Simulation summary

## decomposition of surface-bound CH₂CH to surface-bound C₂H₂ and hydrogen adatom on Mo(110)
optB88-vdW//rev-vdW-DF2 results
remark: not checked against measurements
ΔE_rxn (species adsorbed separately): -1.10 eV

## decomposition of surface-bound CH₃CH₂CH₂CH₃ to surface-bound CH₃CH₂CH₂CH₂ and hydrogen adatom on Ru(101̄5)
rev-vdW-DF2 results
remark: not checked against measurements
ΔE_rxn (species adsorbed separately): -0.33 eV

## hydrogen-terminated Ge(001)-2×1 surface, reaction Si (second layer) + Ge (top layer) → Si (top layer) + Ge (second layer) (direct exchange between the top two layers; the two bonded atoms swap places directly, with no adatom or vacancy to help), lateral cell area of 2.56 nm²
HSE06-D3(BJ)//r2SCAN+rVV10 with a ωB97M-V cluster correction results
remark: not checked against measurements
E_rxn: -0.15 eV

## the reaction SiI3CH3* → SiI2CH3* + I* on Si-terminated tetragonal WSi2(112)
rev-vdW-DF2 results
remark: not checked against measurements
ΔE_rxn (species adsorbed separately): -1.55 eV

## O*-assisted transformation of Rh(acac)3* into Rh(CH₃C(O)CHC(CH₂)O)(acac)2* and OH* on Rh(211), acac: acetylacetonate
RPBE//rev-vdW-DF2 results
remark: this method puts whole depositions too far uphill
ΔE_rxn (species adsorbed separately): -0.23 eV

## OH-terminated amorphous SiO₂ (4.1 OH nm⁻²), reaction Ru(tmm)(CO)3 → Ru(tmm)(CO)2* + CO (Ru(tmm)(CO)3 = tricarbonyl(trimethylenemethane)ruthenium) at a full inhibitor layer of 1,3-dimethylimidazol-2-ylidene (bound by IMe + H* → C5H9N2*; 0.7 per nm²), slab cell with a surface area of 1.45 nm²
r2SCAN+rVV10 results
remark: not checked against measurements; one patch of a glass that a learned potential made; the slab has a lower form
energy change of reaction from isolated reactants to adsorbed products: 0.33 eV
energy of the separated products relative to the separated reactants: 0.53 eV

## decomposition of surface-bound CH₃C(CH₃)OH to surface-bound CH₃C(CH₃)O and hydrogen adatom on Ir(111)
rev-vdW-DF2 results
remark: not checked against measurements
ΔE_rxn (species adsorbed separately): -0.05 eV

## CH₂C* + O* → CHC* + OH* step on the (110) surface of W
rev-vdW-DF2 results
remark: not checked against measurements
ΔE_rxn (species adsorbed separately): 0.17 eV